{"formula": "Ge6SSe3Te2", "sg": "P3m1", "xc": "GGA-PBEsol", "E_f [eV per atom]": -0.20}
{"formula": "V3C", "sg": "Cmcm", "xc": "r2SCAN+rVV10", "computed VBM–CBM gap [eV]": 0.00}